Calculated properties

At the r2SCAN+rVV10 level, potassium pentafluoroantimonate (K2SbF5) [Cmcm] shows a formation energy of -2.87 eV per atom.

At the PBEsol level, Pt2CuAg [P-3m1] shows a resistivity at 300 K of 4.4 μΩ cm.

According to r2SCAN, BaCd2PbBi [Cmcm] has a formation energy of -0.44 eV per atom.

At the rev-vdW-DF2 level, NaOH·H2O [Pc] shows a formation energy of -1.23 eV per atom. As measured, NaOH(H2O) (Pbca) has a formation enthalpy of -735 kJ/mol (298 K).